DFT results

## SiC (silicon carbide), 2D sheet
DFT-PBEsol results
conduction band minimum below the vacuum level: 2.6 eV

## SnGe (001) (#51), H-terminated 6.2 Å slab
DFT (LDA) results
conduction band minimum below the vacuum level: 4.1 eV

## ScAl2N3 (0001) (#164), 12.7 Å thick film
BLYP results
conduction band minimum below the vacuum level: 0.3 eV

## HfVO4 (001) (#14), 5.1 Å thick film
DFT (r2SCAN) results
conduction band minimum below the vacuum level: 4.1 eV

## PdPtSe2S2 (P-1), sheet, 2 layers
rev-vdW-DF2 results
conduction band minimum below the vacuum level: 4.4 eV

## K2SiF6 (potassium hexafluorosilicate), (110) slab, ≈12-Å-thick layer
DFT (r2SCAN) results
conduction band minimum below the vacuum level: 1.0 eV

## Sn2SeTe (R-3m), (11-20) surface, 8.7 Å film
DFT-PBEsol results
conduction band minimum below the vacuum level: 4.0 eV

## Bi2InSbTe3Se3, neutral antisite Sb on the Bi sublattice (Sb_Bi) (next to 4 Se and 2 Te) in a sheet, calculated in a cell of 20 atoms
DFT-PBE results
conduction band minimum below the vacuum level: 4.8 eV

## Ga3AlP3As (11-20) (#160), 9.7 Å thick film
DFT-PBEsol results
conduction band minimum below the vacuum level: 4.5 eV

## TiSiO4 (Pmn21), (100) surface, 8.5 Å film
DFT-PBEsol results
conduction band minimum below the vacuum level: 4.1 eV

## SnO2, (110) film, about 7 Å thick, with Hf for the outermost Sn
TPSS results
conduction band minimum below the vacuum level: 4.2 eV

## Bi2Sb2SeTe5, 2D sheet
DFT-PBE results
conduction band minimum below the vacuum level: 4.5 eV